Calculated properties

r²SCAN predicts that the (001) surface of Si1 Ti1 in No. 63 (terminated by Si1 Ti1 over Si1 Ti1) has a specific surface energy of 2.0 J/m2.